First-principles data

According to PBEsol, monoclinic BiMg2Li3O6 (C2/m) has a θD from elastic constants of 518.8 K.
According to r²SCAN, orthorhombic NiHfGe (Pnma) has a θD from elastic constants of 387.3 K.
According to PET-MAD-S 1.6 (machine-learned potential), orthorhombic GaAl4N4As (Imm2) has a θD from elastic constants of 640.3 K.
At the HSE06 level, tetragonal Cs2SiCl5I (I4mm) shows a θD from elastic constants of 124.8 K.
At the PBEsol level, tetragonal Sr5SSe4 (I4/mmm) shows a θD from elastic constants of 278.2 K.
According to PBEsol, tetragonal GaRu3 (I4/mmm) has a θD from elastic constants of 406.6 K.
At the PBEsol level, tetragonal GaZnTiHf (I-4m2) shows a θD from elastic constants of 321.2 K.
At the r²SCAN level, monoclinic Ge4S2SeTe (Cm) (remark: doubtful: it relaxed to a cell whose proportions differ from the given one's by over 8%) shows a θD from elastic constants of 209.0 K.
At the PBEsol level, tetragonal GaZnY2 (P4/mmm) shows a θD from elastic constants of 308.9 K.
At the PBEsol level, SrGeTa2O8 (C2/m) shows a θD from elastic constants of 300.4 K.
At the HISS level, BeZnTe2 (I-42d) shows a θD from elastic constants of 285.7 K.
At the PBEsol level, orthorhombic Ti2GeSi (Pmma) shows a θD from elastic constants of 396.7 K.
According to r²SCAN, Ba2CaTe3 (P-3m1) has a θD from elastic constants of 194.9 K.
According to BLYP, hexagonal GaPtBa (P-6m2) has a θD from elastic constants of 136.7 K.
According to HSE06, orthorhombic Mo4TaNb (Cmmm) has a θD from elastic constants of 430.5 K.
At the LDA level, tetragonal Al2AgLiTe4 (I-4) shows a θD from elastic constants of 193.3 K.